Simulation summary

A Zr atom occupying a Hf lattice site (Zr_Hf) in TiHfSrPbO₆ [Pmm2] (site fraction 1/4) was studied in PBEsol (remark: doubtful), where its substitution energy equals 0.23 eV.